DFT-PBE gives a neutral O vacancy (site 3 of 3) in ZrTi3O8 (C222) (36-atom cell) an average nearest-neighbor outward relaxation at the defect site of 0.257 Å and a maximum change in position of a host atom of 0.282 Å. Measurements on the (110) surface of GaP (F-43m) find a surface energy of 1.9 J/m² (zinc-blende, (110) face). revPBE predicts that the (110) surface of cubic GaP (film thickness 11.7 Å) (remark: doubtful: it includes the strain energy of another functional's geometry) has a surface energy per unit area of 0.64 J/m^2.